Calculated properties

Crystal & Symmetry & Case & Theory & Remark & Result \\
\hline
LaTe$_{4}$Tl$_{2}$Y & P2/m & - & PET-MAD-S 1.6 (machine-learned potential) & - & elastic Debye temperature 162.4 K \\
Al$_{2}$Ti & P6$_{3}$/mmc & at the lattice parameters of ScAl$_{2}$ & DFT (PBEsol) & doubtful & phonon-limited resistivity at 300 K 60.9 μΩ cm \\
Si$_{2}$Sn & I4$_{1}$/amd & - & GFN1-xTB (tight binding) & - & volume 25.0 Å³/atom \\
NbMoSe2Te2 & P3m1 & - & HSE12s & - & largest spin moment on one atom 0.683 μB \\
ScZrW4 & F-43m & - & HISS & - & theoretical band gap 0.00 eV \\
Mg2Cd3ZnTe6 & P-4m2 & - & DFT (PBEsol) & - & volume 32.8 Å³/atom \\
VIr & Cmcm & - & LDA+SOC & - & density of states within about 0.2 eV of the Fermi level 0.661 states/eV per atom \\
RhAl & P4/mmm & on the lattice of AgAl & MS0 & - & density of states within about 0.2 eV of the Fermi level 0.417 states/eV per atom; mean Fermi velocity 7.225 10⁵ m/s \\
GeSn$_{2}$Zr$_{3}$ & P3m1 & - & LAK & doubtful: it includes the strain energy of another functional's geometry & formation energy -0.02 eV/atom \\
TiSnS2Se2 & Pm & at 6 GPa & TM & - & density of states within about 0.2 eV of the Fermi level 0.221 states/eV per atom \\
CoMnZn$_{4}$ & P4/mmm & under uniaxial strain of -2% in the [100] direction & DFT (LDA) & - & density of states within about 0.2 eV of the Fermi level 0.607 states/eV per atom; spin polarisation near the Fermi level -29.94 %; largest spin moment on one atom 2.544 μB \\
Pt2Cu3 & R-3m & -1.2% biaxial strain in the (0001) plane & DFT (r2SCAN) & without LO-TO splitting & highest zone-center phonon frequency 249 cm-1 \\
Co$_{5}$Si & P2/m & - & PBEsol+DMFT & - & largest lasting moment of a d shell in the paramagnet 0.579 μB; largest instantaneous moment of a d shell 1.542 μB; mass enhancement of the quasiparticles 1.970 \\
As$_{2}$CuNi & P$\bar{3}$m1 & - & DFT (r2SCAN) & without LO-TO splitting & highest zone-center phonon frequency 260 cm-1 \\
C$_{2}$InSSc$_{4}$ & P$\bar{6}$m2 & - & PET-MAD-S 1.6 (machine-learned potential) & - & volume 17.0 Å³/atom \\
Ni$_{2}$Sc$_{3}$Zn & P4/mmm & - & PET-OMat-S (machine-learned potential) & - & bulk modulus 91 GPa \\